First-principles data

transition-state theory on r2SCAN+rVV10 predicts that tris(cyclopentadienyl)lanthanum adsorbed on amorphous HfO<sub>2</sub> surface with an OH density of 6.7 nm⁻² (1.19 nm² cell, gas at 10 Pa) (remark: not checked against measurements; one patch of a glass that a learned potential made) has a log10 of the equilibrium fractional coverage by the intact molecule, ignoring reactions (250 °C) of -0.3. transition-state theory on optB88-vdW//r2SCAN+rVV10 predicts that Mo(CO)6 adsorbed on a full inhibitor layer of octylphosphonic acid (bound by OctPO3H2 + NH2* → PC8H18O3* + NH3; 4.3 per nm²), less one molecule per cell, on amorphous Si3N4 with 4.3 NH2 and 4.3 NH per nm² (1.16 nm² cell, gas at 10 Pa) (remark: not checked against measurements; one patch of a glass that a learned potential made; the reference layer relaxed to a lower form; the slab has a lower form; with estimated vibrations) has a log10 of the equilibrium fractional coverage by the intact molecule, ignoring reactions (250 °C) of -7.0. transition-state theory on optB88-vdW//r2SCAN+rVV10 gives hydridodimethylaluminium adsorbed on a full inhibitor layer of aniline (bound by aniline → C6H6N* + ½ H2; 4.5 per nm²), less one molecule per cell, on bare TiN(100) (1.78 nm² cell, gas at 10 Pa) (remark: not checked against measurements; with estimated vibrations) a log10 of the equilibrium fractional coverage by the intact molecule, ignoring reactions (250 °C) of 0.0. transition-state theory on r2SCAN+rVV10 predicts that tetrakis(dimethylamido)hafnium adsorbed on a full inhibitor layer of butanoic acid (bound by nPrCOOH → C4H7O2* + ½ H2; 6.1 per nm²) on bare Cu(111) (1.48 nm² cell, gas at 10 Pa) (remark: not checked against measurements; with estimated vibrations) has a log10 of the equilibrium fractional coverage by the intact molecule, ignoring reactions (250 °C) of -10.3. transition-state theory on optB88-vdW//r2SCAN+rVV10 predicts that methoxo(methyl)bis(methylcyclopentadienyl)hafnium adsorbed on amorphous InGaZnO<sub>4</sub> surface with an OH density of 6.9 nm⁻² (1.16 nm² cell, gas at 10 Pa) (remark: not checked against measurements; one patch of a glass that a learned potential made; the slab has a lower form) has a log10 of the equilibrium fractional coverage by the intact molecule, ignoring reactions (250 °C) of -2.7. transition-state theory on optB88-vdW//r2SCAN+rVV10 predicts that tris(acetylacetonato)ruthenium adsorbed on a full inhibitor layer of aniline (bound by aniline → C6H6N* + ½ H2; 1.9 per nm²) on bare Ru(0001) (1.57 nm² cell, gas at 10 Pa) (remark: not checked against measurements; it binds more strongly between the inhibitors; rates may be too high at low temperature; with estimated vibrations) has a log10 of the equilibrium fractional coverage by the intact molecule, ignoring reactions (250 °C) of -4.4. transition-state theory on optB88-vdW//r2SCAN+rVV10 predicts that H2O adsorbed on a full inhibitor layer of butyl(dimethylamino)dimethylsilane (bound by SiMe2(nBu)(NMe2) → SiC8H20N* + ½ H2; 2.0 per nm²) on pristine W(110) (1.48 nm² cell, gas at 10 Pa) (remark: r2SCAN+rVV10 missed its lab check on layers' densities and losses) has a log10 of the equilibrium fractional coverage by the intact molecule, ignoring reactions (250 °C) of -9.5. transition-state theory on r2SCAN+rVV10 gives tricarbonyl(trimethylenemethane)ruthenium adsorbed on a full inhibitor layer of aniline (bound by aniline + OH* → C6H6N* + H2O; 3.3 per nm²), less one molecule per cell, on (0001)-oriented hexagonal La<sub>2</sub>O<sub>3</sub> with a hydroxyl-terminated surface carrying 10.0 OH sites per nm² (1.20 nm² cell, gas at 10 Pa) (remark: not checked against measurements; the slab has a lower form; the surface has many forms, and lower ones may exist; with estimated vibrations) a log10 of the equilibrium fractional coverage by the intact molecule, ignoring reactions (250 °C) of -6.7. transition-state theory on optB88-vdW//r2SCAN+rVV10 gives dicobalt hexacarbonyl tert-butylacetylene adsorbed on pristine Co(0001) (1.47 nm² cell, gas at 10 Pa) (remark: not checked against measurements) a log10 of the equilibrium fractional coverage by the intact molecule, ignoring reactions (250 °C) of 0.0. transition-state theory on r2SCAN+rVV10 gives MoO2Cl2 adsorbed on a full inhibitor layer of aniline (bound by aniline → C6H6N* + H*; 2.7 per nm²), less one molecule per cell, on bare NiSi(010) surface, indexed in Pnma with b as the shortest axis (1.13 nm² cell, gas at 10 Pa) (remark: not checked against measurements; the slab has a lower form; with estimated vibrations) a log10 of the equilibrium fractional coverage by the intact molecule, ignoring reactions (400 °C) of 0.0. transition-state theory on optB88-vdW//r2SCAN+rVV10 gives MoCl5 adsorbed on a full inhibitor layer of phenylphosphonic acid (bound by PhPO3H2 → PC6H6O3* + ½ H2; 2.0 per nm²), less one molecule per cell, on pristine Mo(110) (1.54 nm² cell, gas at 10 Pa) (remark: not checked against measurements; with estimated vibrations) a log10 of the equilibrium fractional coverage by the intact molecule, ignoring reactions (400 °C) of 0.0. transition-state theory on r2SCAN+rVV10 predicts that (cyclopentadienyl)indium adsorbed on a full inhibitor layer of (dimethylamino)trimethylsilane (bound by SiMe3(NMe2) + H* → SiC3H9* + C2H7N; 2.7 per nm²), less one molecule per cell, on amorphous Al2O3 with 7.2 OH per nm² (1.11 nm² cell, gas at 10 Pa) (remark: not checked against measurements; one patch of a glass that a learned potential made; the slab has a lower form; with estimated vibrations) has a log10 of the equilibrium fractional coverage by the intact molecule, ignoring reactions (250 °C) of -4.6. transition-state theory on optB88-vdW//r2SCAN+rVV10 predicts that bis(ethylcyclopentadienyl)ruthenium adsorbed on a full inhibitor layer of butylphosphonic acid (bound by BuPO3H2 + OH* → PC4H10O3* + H2O; 3.4 per nm²) on a-MoO<sub>3</sub> with 4.1 OH/nm² (Mo native oxide model) (1.46 nm² cell, gas at 10 Pa) (remark: not checked against measurements; one patch of a glass that a learned potential made; with estimated vibrations) has a log10 of the equilibrium fractional coverage by the intact molecule, ignoring reactions (250 °C) of -6.0. transition-state theory on rev-vdW-DF2//r2SCAN+rVV10 gives Si2H6 adsorbed on clean Ge(100)-p(2×2) with buckled dimers (1.28 nm² cell, gas at 10 Pa) (remark: this method missed its lab check on desorption) a log10 of the equilibrium fractional coverage by the intact molecule, ignoring reactions (250 °C) of -7.4. transition-state theory on HSE06-D3(BJ)//r2SCAN+rVV10 gives dicarbonyl(methylcyclopentadienyl)(nitrosyl)molybdenum adsorbed on OH-terminated a-WO<sub>3</sub> (4.1 OH/nm²) as a model for tungsten native oxide (1.46 nm² cell, gas at 10 Pa) (remark: not checked against measurements; one patch of a glass that a learned potential made) a log10 of the equilibrium fractional coverage by the intact molecule, ignoring reactions (250 °C) of -7.6. transition-state theory on rev-vdW-DF2//r2SCAN+rVV10 gives (2,4-dimethylpentadienyl)(ethylcyclopentadienyl)ruthenium adsorbed on bare Pt(111) (1.07 nm² cell, gas at 10 Pa) (remark: this method missed its lab check on desorption; its electronic state is in doubt; the adsorbed molecule has a nearly broken bond) a log10 of the equilibrium fractional coverage by the intact molecule, ignoring reactions (250 °C) of 0.0.